Calculated properties

| formula | space group | system | theory | computed smallest direct gap [eV] |
|---|---|---|---|---|
| foordite (tin niobate) | - | ε_biax = +4.5% in the (001) plane, all other strains zero | HSE06 | 3.049 |
| cubic TiHfYKO6 | F-43m | external pressure of 4 GPa | PBE0 | 4.569 |
| rhombohedral ZnCd2MgTe4 | R3m | under biaxial strain of -2.25% in the (0001) plane | HSE06 | 1.741 |
| monoclinic BiAs7S12 | Pm | under biaxial strain of -0.8% in the (010) plane | HSE06+D3(BJ) | 1.652 |